Calculated properties

Q: What does DFT-r2SCAN give for Se1 Te1 Tl1 Y1 (11$\bar{2}$0) (No. 187) (6.3 Å slab)?
A: The surface energy is 0.56 J/m^2.

Task: estimate the DFT-r2SCAN result for Fe1 Ir4 Ru4 (110) (No. 139) (11.3 Å slab).
Answer: surface energy 3.28 J/m^2

Q: What does r2SCAN+D3(BJ)-ATM give for Ag1 Cl7 Rb2 (010) (No. 12) (13.7 Å slab)?
A: The surface energy is 0.20 J/m^2.

Task: estimate the HISS+SOC result for Au1 Si1 Y1 (11$\bar{2}$0) (No. 186) (10.6 Å slab) (remark: doubtful: it includes the strain energy of another functional's geometry).
Answer: surface energy 1.58 J/m^2